Relaxed structures from a DFT study of an O vacancy near the interface of orthorhombic HfO2(100) on amorphous SiO2

They can include metastable forms and reference structures, such as a clean host or a free molecule. Learned potentials proposed many of the starting structures, and made any amorphous part.

A reaction's end (HHf50O173Si37, charge +1), relaxed in r2SCAN:
261
Lattice="11.2608 0 0 0.0512 11.2991 0 0 0 25.829" pbc="T T T"
O 9.636 7.996 0.02
O 11.166 10.235 0.025
O 6.707 1.089 0.128
O 2.867 6.027 0.164
O 4.927 7.642 0.204
O 9.273 1.926 0.303
O 0.335 6.781 0.329
O 7.23 8.851 0.266
O 4.846 4.148 0.419
O 2.453 10.936 0.389
Hf 2.403 1.857 0.939
Hf 9.069 4.133 0.958
Hf 1.085 4.971 0.956
Hf 3.546 9.312 1.094
Hf 11.25 8.594 1.192
Hf 6.806 10.701 1.246
Hf 4.615 5.882 1.289
Hf 10.426 0.625 1.432
Hf 5.873 2.803 1.353
Hf 8.19 7.397 1.413
O 8.757 10.714 1.741
O 4.222 1.599 1.772
O 10.864 3.699 1.838
O 6.55 6.194 1.875
O 1.854 8.43 1.887
O 0.953 1.101 2.442
O 7.67 3.328 2.418
O 2.018 3.404 2.423
O 5.318 10.059 2.387
O 8.857 5.598 2.575
O 4.155 7.884 2.64
O 9.893 7.912 2.559
O 6.465 1.022 2.714
O 3.214 5.574 2.66
O 10.998 10.204 2.669
O 0.721 6.112 2.945
O 5.29 3.995 3.033
O 7.48 8.639 2.999
O 3.021 10.671 3.019
O 9.768 1.625 3.115
Hf 4.596 0.518 3.595
Hf 0.264 2.849 3.606
Hf 7.031 5.103 3.642
Hf 2.418 7.305 3.609
Hf 9.242 9.67 3.709
Hf 7.919 1.817 4.011
Hf 3.418 4.064 4.012
Hf 10.268 6.287 4.013
Hf 5.632 8.563 3.957
Hf 1.264 10.844 3.972
O 3.476 1.962 4.45
O 10.295 4.222 4.514
O 5.796 6.5 4.478
O 1.24 8.752 4.495
O 8.061 11.06 4.522
O 0.505 1.292 5.014
O 9.524 8.085 5.048
O 5.042 10.322 5.01
O 7.266 3.563 5.051
O 2.732 5.811 5.113
O 1.666 3.542 5.211
O 8.43 5.813 5.199
O 3.918 8.056 5.237
O 10.67 10.347 5.245
O 6.144 1.301 5.299
O 4.646 4.249 5.722
O 0.163 6.511 5.73
O 6.909 8.793 5.689
O 2.448 11.045 5.719
O 9.117 2.023 5.759
Hf 2.292 1.798 6.262
Hf 9.066 4.078 6.277
Hf 4.55 6.328 6.262
Hf 0.07 8.605 6.251
Hf 6.821 10.86 6.264
Hf 10.319 0.634 6.594
Hf 5.832 2.872 6.647
Hf 1.354 5.116 6.647
Hf 8.082 7.404 6.58
Hf 3.635 9.643 6.598
O 6.393 6.201 7.105
O 1.909 8.515 7.124
O 4.108 1.731 7.178
O 10.891 3.951 7.161
O 8.635 10.784 7.157
O 0.828 1.133 7.584
O 9.861 7.932 7.629
O 5.392 10.203 7.639
O 7.607 3.426 7.705
O 3.144 5.636 7.682
O 8.746 5.664 7.817
O 4.264 7.941 7.837
O 10.997 10.173 7.797
O 6.5 1.151 7.942
O 1.982 3.374 7.914
O 0.762 6.232 8.347
O 7.496 8.522 8.336
O 9.735 1.73 8.426
O 5.235 3.933 8.424
O 3.065 10.771 8.369
Hf 4.721 0.637 8.932
Hf 0.178 2.873 8.926
Hf 6.919 5.199 8.886
Hf 2.496 7.401 8.854
Hf 9.188 9.703 8.853
Hf 1.214 10.788 9.126
Hf 10.164 6.404 9.161
Hf 7.894 1.92 9.323
Hf 3.409 4.026 9.324
Hf 5.676 8.671 9.271
O 1.206 8.729 9.643
O 5.666 6.569 9.676
O 10.267 4.327 9.815
O 8.224 11.21 9.942
O 3.506 1.947 9.968
O 0.616 1.218 10.1
O 2.713 5.815 10.24
O 9.556 8.142 10.219
O 5.128 10.429 10.236
O 10.661 10.341 10.331
O 7.263 3.703 10.394
O 8.37 5.956 10.377
O 3.86 8.167 10.512
O 6.146 1.451 10.589
O 1.583 3.531 10.607
O 4.618 4.282 11.047
O 11.252 6.543 11.006
O 6.958 8.911 10.959
O 9.099 2.199 11.144
O 2.249 10.811 11.102
Hf 4.443 6.38 11.416
Hf 0.129 8.637 11.409
Hf 2.166 1.549 11.482
Hf 9.005 4.261 11.465
Hf 9.95 0.41 11.647
Hf 6.715 10.923 11.632
Hf 1.23 5.261 11.821
Hf 8.206 7.538 11.82
Hf 5.887 3.037 12.07
O 6.36 6.332 12.145
O 1.815 8.205 12.289
Hf 3.345 9.47 12.264
O 10.805 3.984 12.504
O 0.274 1.472 12.616
O 8.447 11.025 12.565
O 3.012 5.778 12.812
O 3.47 1.008 12.934
O 9.875 8.154 12.869
O 10.983 10.29 12.908
O 8.76 5.785 12.969
O 5.171 10.346 13.047
O 6.095 1.256 13.094
O 4.598 7.722 13.139
O 1.903 3.267 13.234
O 7.445 3.778 13.209
Si 0.291 2.875 13.383
O 7.279 8.238 13.543
O 4.548 3.402 13.586
Si 6.078 7.208 13.551
Si 4.792 0.506 13.735
O 0.796 5.832 13.759
Si 10.329 9.259 13.985
Si 7.774 5.137 14.102
O 2.726 9.85 14.151
Si 2.28 6.1 14.291
Si 3.162 3.493 14.357
O 6.447 5.984 14.603
O 0.323 8.705 14.832
O 11.056 2.713 14.88
Si 1.91 8.896 15.142
O 9.199 9.615 15.099
O 2.87 4.86 15.164
O 2.56 7.41 15.168
O 4.776 0.679 15.37
O 2.837 2.337 15.468
O 8.651 4.974 15.466
O 0.432 0.278 15.952
Si 11.081 1.733 16.142
Si 4.104 1.821 16.325
O 5.038 3.17 16.488
O 9.435 7.361 16.467
O 9.515 1.534 16.551
Si 9.194 8.972 16.592
Si 9.357 5.776 16.675
O 1.851 9.486 16.68
O 10.807 5.029 16.917
Si 0.625 10.427 17.126
O 7.486 3.116 17.216
O 0.513 2.585 17.355
O 7.775 9.222 17.389
O 10.452 9.669 17.37
Si 8.591 2.109 17.698
Si 6.008 3.629 17.684
O 3.722 1.385 17.847
Si 11.11 3.886 17.981
O 6.136 5.197 18.076
O 8.704 5.452 18.124
H 9.652 3.127 18.438
O 0.964 11.275 18.47
O 8.025 1.013 18.681
Si 7.08 8.914 18.849
O 5.59 2.788 18.993
Si 7.374 5.803 18.975
O 5.469 8.999 19.141
O 7.413 7.381 19.199
Si 4.305 1.849 19.307
O 0.432 4.297 19.378
O 1.169 6.845 19.655
O 7.774 9.958 19.88
Si 0.359 10.922 19.929
O 10.068 11.287 19.936
Si 8.439 0.09 19.966
O 0.535 9.34 20.045
O 4.82 0.565 20.113
O 3.317 2.643 20.331
O 3.065 8.615 20.319
O 7.455 5.06 20.397
Si 1.059 5.406 20.387
Si 1.517 8.18 20.527
Si 4.667 8.724 20.552
O 2.54 5.02 20.831
O 0.978 0.454 21.116
O 5.032 4.424 21.123
O 8.027 0.916 21.255
O 5.211 7.397 21.304
Si 3.546 3.897 21.376
O 4.996 9.872 21.645
Si 4.702 0.155 21.686
Si 6.531 4.623 21.659
O 0.126 5.491 21.695
O 1.064 7.901 22.056
O 7.131 3.237 22.2
O 3.269 0.476 22.287
Si 7.234 1.655 22.426
Si 1.701 0.682 22.534
O 5.785 0.966 22.563
O 6.471 5.749 22.819
Si 0.432 6.615 22.84
Si 5.451 7.015 22.871
O 3.379 3.683 22.975
O 1.396 2.164 23.107
O 4.056 6.701 23.604
O 1.267 10.899 23.643
O 10.335 6.794 23.676
O 6.162 8.218 23.714
O 8.117 1.452 23.763
O 1.603 6.204 23.849
Si 2.515 2.87 24.101
Si 2.811 6.966 24.648
O 3.312 1.748 24.921
O 2.636 8.495 25.137
Si 5.86 8.682 25.221
Si 1.154 11.077 25.233
Si 7.908 1.943 25.264
Si 10.133 6.449 25.266
O 1.876 3.597 25.458
O 10.629 4.799 25.502
O 7.407 3.44 25.614
O 5.188 10.108 25.599
O 0.589 1.248 25.742
O 8.587 5.903 25.804

A reaction's end (HHf50O173Si37, charge +1), relaxed in r2SCAN:
261
Lattice="11.2608 0 0 0.0512 11.2991 0 0 0 25.829" pbc="T T T"
O 9.638 8.003 0.024
O 11.162 10.243 0.032
O 6.693 1.116 0.134
O 2.874 6.042 0.095
O 4.93 7.664 0.196
O 9.264 1.941 0.301
O 0.352 6.8 0.302
O 7.238 8.872 0.29
O 4.838 4.162 0.412
O 2.448 10.95 0.383
Hf 2.396 1.866 0.938
Hf 9.072 4.147 0.96
Hf 1.098 4.996 0.958
Hf 3.548 9.329 1.08
Hf 11.251 8.6 1.193
Hf 6.803 10.727 1.247
Hf 4.603 5.904 1.266
Hf 10.42 0.637 1.43
Hf 5.866 2.823 1.354
Hf 8.19 7.404 1.417
O 8.751 10.733 1.746
O 4.218 1.614 1.769
O 10.87 3.722 1.837
O 6.54 6.204 1.868
O 1.861 8.442 1.874
O 0.947 1.112 2.438
O 7.665 3.344 2.418
O 2.016 3.409 2.426
O 5.315 10.071 2.379
O 3.179 5.584 2.614
O 8.852 5.612 2.578
O 4.157 7.892 2.634
O 9.892 7.925 2.56
O 6.46 1.039 2.716
O 10.995 10.216 2.668
O 0.712 6.14 2.935
O 5.28 4.018 3.03
O 7.482 8.644 3.008
O 3.018 10.688 3.013
O 9.766 1.646 3.11
Hf 4.591 0.534 3.594
Hf 0.261 2.863 3.604
Hf 7.026 5.12 3.639
Hf 2.417 7.323 3.601
Hf 9.241 9.683 3.71
Hf 7.917 1.834 4.01
Hf 3.413 4.083 3.997
Hf 10.264 6.304 4.015
Hf 5.632 8.578 3.953
Hf 1.262 10.86 3.969
O 3.478 1.984 4.445
O 10.296 4.24 4.513
O 5.794 6.515 4.475
O 1.243 8.767 4.489
O 8.063 11.077 4.52
O 0.506 1.307 5.01
O 7.266 3.581 5.049
O 9.527 8.1 5.05
O 5.045 10.338 5.002
O 2.738 5.826 5.093
O 1.665 3.56 5.207
O 8.429 5.83 5.201
O 3.919 8.073 5.236
O 10.673 10.362 5.245
O 6.146 1.318 5.298
O 4.645 4.265 5.717
O 0.17 6.528 5.726
O 6.91 8.808 5.687
O 2.455 11.064 5.712
O 9.12 2.041 5.756
Hf 2.296 1.817 6.258
Hf 9.068 4.094 6.277
Hf 4.554 6.342 6.258
Hf 0.073 8.622 6.251
Hf 6.824 10.876 6.261
Hf 10.323 0.651 6.593
Hf 5.833 2.892 6.643
Hf 1.357 5.132 6.643
Hf 8.083 7.422 6.581
Hf 3.638 9.661 6.594
O 6.393 6.219 7.106
O 1.912 8.535 7.123
O 4.112 1.749 7.171
O 10.895 3.972 7.159
O 8.64 10.8 7.154
O 0.833 1.151 7.577
O 9.866 7.948 7.627
O 5.394 10.221 7.628
O 7.611 3.444 7.703
O 3.145 5.657 7.674
O 8.745 5.683 7.821
O 4.267 7.96 7.84
O 11.002 10.19 7.798
O 6.508 1.169 7.937
O 1.988 3.392 7.909
O 0.767 6.25 8.345
O 7.5 8.542 8.336
O 9.743 1.746 8.424
O 5.24 3.953 8.42
O 3.071 10.79 8.367
Hf 4.731 0.656 8.923
Hf 0.187 2.89 8.925
Hf 6.922 5.214 8.888
Hf 2.501 7.42 8.854
Hf 9.193 9.721 8.853
Hf 1.223 10.803 9.123
Hf 10.169 6.417 9.16
Hf 7.902 1.937 9.32
Hf 3.413 4.044 9.324
Hf 5.68 8.687 9.271
O 1.213 8.746 9.645
O 5.676 6.588 9.682
O 10.265 4.341 9.806
O 8.229 11.227 9.938
O 3.521 1.966 9.963
O 0.64 1.235 10.089
O 2.724 5.838 10.239
O 9.558 8.158 10.216
O 5.155 10.45 10.216
O 10.667 10.362 10.332
O 7.274 3.719 10.394
O 8.378 5.969 10.39
O 3.866 8.19 10.528
O 6.155 1.469 10.583
O 1.596 3.555 10.601
O 4.624 4.301 11.043
O 11.258 6.558 11.002
O 6.963 8.921 10.964
O 9.11 2.216 11.146
O 2.263 10.821 11.112
Hf 4.45 6.399 11.42
Hf 0.126 8.653 11.404
Hf 2.188 1.56 11.479
Hf 9.019 4.276 11.47
Hf 6.719 10.938 11.625
Hf 9.959 0.429 11.652
Hf 1.245 5.29 11.824
Hf 8.204 7.549 11.823
Hf 5.898 3.051 12.062
O 6.364 6.339 12.158
O 1.801 8.212 12.302
Hf 3.326 9.475 12.304
O 10.838 4.008 12.472
O 0.304 1.493 12.594
O 8.453 11.037 12.557
O 3.013 5.822 12.818
O 3.48 1.031 12.944
O 9.877 8.162 12.86
O 10.983 10.303 12.913
O 8.771 5.792 12.999
O 5.167 10.355 13.037
O 6.101 1.266 13.087
O 1.943 3.291 13.23
O 7.456 3.784 13.21
O 4.601 7.735 13.16
Si 0.328 2.901 13.355
O 4.587 3.446 13.582
Si 6.08 7.217 13.563
O 7.283 8.244 13.55
Si 4.803 0.512 13.733
O 0.803 5.843 13.773
Si 10.316 9.269 13.979
Si 7.768 5.137 14.11
O 2.698 9.863 14.188
Si 2.283 6.137 14.308
Si 3.202 3.534 14.356
O 6.452 5.993 14.617
O 11.075 2.753 14.833
O 0.288 8.712 14.853
O 9.151 9.591 15.065
O 2.914 4.903 15.159
O 2.524 7.445 15.209
Si 1.868 8.933 15.195
O 4.79 0.648 15.368
O 2.934 2.391 15.483
O 8.619 4.959 15.508
O 0.355 0.278 15.901
Si 11.073 1.77 16.097
Si 4.175 1.813 16.332
O 9.501 1.651 16.486
O 5.234 3.062 16.529
O 9.339 7.353 16.527
Si 9.403 5.775 16.642
Si 9.106 8.986 16.564
O 1.755 9.547 16.727
O 10.761 5.011 17.041
Si 0.492 10.48 17.125
O 0.597 2.607 17.261
O 7.665 9.244 17.312
O 10.347 9.664 17.359
O 7.636 3.14 17.585
O 3.725 1.393 17.845
Si 6.091 3.539 17.802
Si 8.963 2.275 17.874
Si 10.956 3.698 18.036
O 6.093 5.154 18.132
O 8.661 5.479 18.22
H 8.882 4.543 18.449
O 0.578 0.108 18.463
O 8.594 1.032 18.81
Si 6.996 8.971 18.783
O 5.58 2.73 19.091
Si 7.212 5.868 19.062
O 7.404 7.431 19.111
O 5.398 8.937 19.121
Si 4.266 1.807 19.332
O 0.35 4.162 19.417
O 1.068 6.736 19.605
O 0.973 9.365 19.796
O 7.626 10.058 19.786
Si 8.568 0.001 20.047
Si 0.369 10.832 19.959
O 4.724 0.477 20.099
O 10.073 10.706 20.316
O 3.303 2.61 20.37
Si 0.974 5.304 20.365
O 3.156 8.186 20.401
O 7.405 5.128 20.46
Si 1.551 8.042 20.451
Si 4.697 8.592 20.571
O 2.472 4.978 20.826
O 0.984 0.446 21.094
O 4.984 4.463 21.127
O 8.103 0.862 21.299
O 5.453 7.362 21.314
Si 3.505 3.893 21.381
O 4.886 9.785 21.644
Si 4.658 0.079 21.675
Si 6.475 4.589 21.704
O 0.076 5.453 21.7
O 0.88 7.93 21.926
O 7.068 3.167 22.128
O 3.26 0.455 22.325
Si 7.229 1.592 22.407
Si 1.686 0.677 22.526
O 5.801 0.855 22.51
Si 0.373 6.636 22.786
O 6.451 5.655 22.92
Si 5.52 6.994 22.905
O 3.367 3.697 22.987
O 1.392 2.164 23.096
O 4.067 6.774 23.553
O 1.234 10.904 23.639
O 10.303 6.796 23.668
O 6.24 8.189 23.746
O 8.084 1.466 23.769
O 1.603 6.309 23.759
Si 2.5 2.873 24.101
Si 2.812 7.012 24.6
O 3.303 1.759 24.923
O 2.65 8.531 25.121
Si 5.883 8.695 25.228
Si 1.144 11.086 25.23
Si 7.895 1.967 25.267
Si 10.133 6.46 25.261
O 1.863 3.607 25.457
O 10.633 4.817 25.506
O 7.403 3.465 25.616
O 5.205 10.124 25.582
O 0.58 1.257 25.739
O 8.587 5.913 25.807

A reaction's end (HHf50O173Si37, charge +1), relaxed in HSE06:
261
Lattice="11.2608 0 0 0.0512 11.2991 0 0 0 25.829" pbc="T T T"
O 9.644 7.985 0.029
O 11.177 10.223 0.037
O 6.721 1.083 0.141
O 2.876 6.017 0.153
O 4.938 7.64 0.209
O 9.281 1.923 0.296
O 0.344 6.778 0.325
O 7.239 8.85 0.265
O 4.869 4.155 0.42
O 2.458 10.933 0.389
Hf 2.4 1.845 0.941
Hf 9.077 4.129 0.96
Hf 1.092 4.971 0.961
Hf 3.553 9.308 1.096
Hf 11.255 8.581 1.202
Hf 4.619 5.88 1.291
Hf 6.811 10.692 1.257
Hf 10.426 0.616 1.431
Hf 5.879 2.802 1.355
Hf 8.192 7.391 1.414
O 8.76 10.718 1.75
O 4.222 1.611 1.778
O 10.868 3.715 1.848
O 6.551 6.201 1.887
O 1.86 8.438 1.896
O 0.946 1.101 2.442
O 7.669 3.332 2.421
O 2.015 3.399 2.425
O 5.314 10.062 2.393
O 8.854 5.601 2.58
O 4.156 7.882 2.642
O 9.887 7.913 2.564
O 6.463 1.023 2.717
O 3.203 5.573 2.651
O 10.996 10.201 2.672
O 0.72 6.131 2.942
O 5.29 4.011 3.027
O 7.479 8.657 2.987
O 3.021 10.687 3.019
O 9.771 1.632 3.107
Hf 4.594 0.519 3.595
Hf 0.261 2.845 3.606
Hf 7.031 5.103 3.644
Hf 2.418 7.303 3.609
Hf 9.242 9.668 3.711
Hf 7.922 1.815 4.014
Hf 3.42 4.064 4.008
Hf 10.267 6.285 4.016
Hf 5.635 8.564 3.959
Hf 1.264 10.841 3.974
O 3.489 1.972 4.458
O 10.306 4.23 4.521
O 5.808 6.509 4.484
O 1.252 8.758 4.502
O 8.074 11.067 4.529
O 0.515 1.29 5.013
O 5.05 10.325 5.01
O 7.276 3.563 5.051
O 2.743 5.81 5.108
O 9.533 8.084 5.051
O 1.673 3.542 5.21
O 8.438 5.813 5.202
O 3.929 8.058 5.24
O 10.677 10.346 5.246
O 6.159 1.303 5.304
O 4.657 4.257 5.715
O 0.176 6.52 5.723
O 6.924 8.801 5.678
O 2.46 11.054 5.712
O 9.131 2.031 5.752
Hf 2.295 1.797 6.259
Hf 9.069 4.077 6.278
Hf 4.554 6.327 6.261
Hf 0.074 8.604 6.252
Hf 6.826 10.858 6.263
Hf 10.321 0.634 6.595
Hf 5.833 2.874 6.648
Hf 1.356 5.118 6.645
Hf 8.084 7.405 6.581
Hf 3.636 9.645 6.597
O 6.396 6.215 7.11
O 1.912 8.53 7.13
O 4.111 1.746 7.181
O 10.896 3.967 7.166
O 8.639 10.797 7.166
O 0.827 1.142 7.58
O 9.862 7.938 7.63
O 5.391 10.21 7.633
O 7.606 3.434 7.704
O 3.142 5.646 7.677
O 8.744 5.671 7.817
O 4.263 7.95 7.839
O 10.997 10.179 7.797
O 6.498 1.16 7.945
O 1.982 3.383 7.912
O 0.767 6.245 8.338
O 7.5 8.537 8.327
O 9.739 1.745 8.417
O 5.239 3.948 8.417
O 3.068 10.785 8.361
Hf 4.721 0.64 8.926
Hf 0.181 2.874 8.921
Hf 6.92 5.202 8.884
Hf 2.496 7.404 8.852
Hf 9.194 9.704 8.853
Hf 1.219 10.787 9.127
Hf 10.169 6.401 9.161
Hf 7.898 1.922 9.323
Hf 3.413 4.026 9.323
Hf 5.68 8.675 9.269
O 1.214 8.737 9.647
O 5.677 6.58 9.679
O 10.276 4.334 9.817
O 3.519 1.955 9.973
O 8.249 11.223 9.953
O 0.63 1.222 10.092
O 2.724 5.818 10.237
O 9.562 8.141 10.217
O 5.15 10.437 10.223
O 10.669 10.342 10.331
O 7.272 3.707 10.391
O 8.379 5.956 10.377
O 3.869 8.173 10.515
O 6.16 1.456 10.59
O 1.595 3.535 10.603
O 6.972 8.923 10.949
O 4.629 4.293 11.039
O 11.264 6.547 10.997
O 9.107 2.208 11.135
O 2.263 10.818 11.099
Hf 4.448 6.386 11.411
Hf 0.125 8.637 11.407
Hf 2.168 1.55 11.478
Hf 9.009 4.264 11.464
Hf 9.939 0.413 11.642
Hf 6.714 10.929 11.633
Hf 1.237 5.263 11.818
Hf 8.203 7.54 11.815
Hf 5.889 3.041 12.063
O 6.364 6.343 12.145
O 1.809 8.213 12.289
Hf 3.337 9.466 12.276
O 10.813 3.989 12.499
O 0.276 1.481 12.603
O 8.439 11.051 12.569
O 3.013 5.788 12.808
O 3.46 1.018 12.941
O 9.872 8.157 12.864
O 10.965 10.292 12.905
O 8.759 5.789 12.968
O 5.159 10.362 13.039
O 6.084 1.264 13.089
O 4.6 7.726 13.136
O 1.905 3.273 13.233
O 7.442 3.792 13.201
Si 0.297 2.878 13.375
Si 6.08 7.219 13.546
O 7.276 8.248 13.532
O 4.546 3.407 13.574
Si 4.783 0.518 13.732
O 0.804 5.83 13.751
Si 10.319 9.26 13.982
Si 7.769 5.148 14.097
O 2.722 9.845 14.161
Si 2.282 6.106 14.286
Si 3.166 3.502 14.35
O 6.447 5.998 14.596
O 0.314 8.716 14.83
O 11.061 2.71 14.867
Si 1.898 8.9 15.148
O 9.187 9.601 15.096
O 2.879 4.869 15.155
O 2.544 7.413 15.171
O 4.773 0.686 15.366
O 2.845 2.352 15.466
O 8.634 4.982 15.466
O 0.41 0.282 15.956
Si 11.071 1.74 16.134
Si 4.105 1.825 16.322
O 9.502 1.562 16.526
O 5.043 3.165 16.496
O 9.423 7.356 16.475
Si 9.179 8.964 16.589
Si 9.339 5.775 16.679
O 1.826 9.493 16.684
O 10.786 5.029 16.923
Si 0.598 10.431 17.127
O 7.479 3.105 17.246
O 0.497 2.592 17.346
O 7.761 9.21 17.386
O 10.43 9.669 17.364
Si 8.599 2.109 17.698
Si 6.001 3.619 17.7
O 3.714 1.386 17.84
Si 11.092 3.885 17.98
O 6.125 5.184 18.093
O 8.687 5.447 18.125
H 9.644 3.131 18.444
O 0.909 11.291 18.468
O 8.094 0.999 18.69
Si 7.069 8.905 18.844
O 5.577 2.773 19
Si 7.363 5.797 18.983
O 5.46 8.979 19.138
O 7.405 7.375 19.198
Si 4.289 1.838 19.304
O 0.397 4.281 19.386
O 1.16 6.812 19.649
O 7.75 9.957 19.872
Si 0.36 10.896 19.937
Si 8.446 0.069 19.985
O 0.576 9.318 19.993
O 10.065 11.209 20.022
O 4.788 0.547 20.106
O 3.312 2.631 20.332
O 3.072 8.556 20.319
O 7.44 5.059 20.405
Si 1.044 5.383 20.39
Si 1.52 8.148 20.509
Si 4.667 8.702 20.551
O 2.526 4.993 20.819
O 0.997 0.416 21.118
O 5.02 4.412 21.143
O 8.021 0.916 21.253
O 5.229 7.392 21.313
Si 3.533 3.882 21.377
O 4.975 9.861 21.634
Si 4.689 0.142 21.679
Si 6.522 4.616 21.668
O 0.126 5.478 21.705
O 1.032 7.898 22.031
O 7.122 3.23 22.201
O 3.27 0.467 22.305
Si 7.227 1.648 22.423
Si 1.7 0.659 22.542
O 5.782 0.953 22.542
O 6.47 5.741 22.827
Si 0.427 6.617 22.836
Si 5.46 7.013 22.879
O 3.346 3.667 22.971
O 1.381 2.136 23.114
O 4.066 6.707 23.61
O 10.336 6.786 23.681
O 6.171 8.214 23.721
O 1.267 10.879 23.652
O 8.101 1.445 23.764
O 1.61 6.234 23.837
Si 2.494 2.854 24.102
Si 2.821 6.969 24.65
O 3.302 1.746 24.924
O 2.654 8.492 25.148
Si 5.869 8.678 25.226
Si 1.158 11.066 25.239
Si 7.913 1.937 25.266
Si 10.14 6.444 25.272
O 1.865 3.584 25.461
O 10.634 4.801 25.512
O 7.416 3.431 25.621
O 5.2 10.101 25.611
O 0.59 1.232 25.746
O 8.597 5.898 25.813
